DFT results

[r²SCAN+rVV10] individual Cu atom on the (100) surface of Ag: closest Ag separation at the energetically most favourable adsorption site = 2.53 Å, perpendicular height over the clean surface's highest atom, in the most favorable site = 1.42 Å, Bader charge at the most stable site = 0.04 e, magnitude of the adatom's Hirshfeld magnetic moment (spin only) at the lowest-energy site = 0.00 μB